At the SevenNet-0 (machine-learned potential) level, HfZr3O8 (space group P-4m2) (+1.5% biaxial strain in the (001) plane) shows a mean atomic volume of 12 A^3/atom.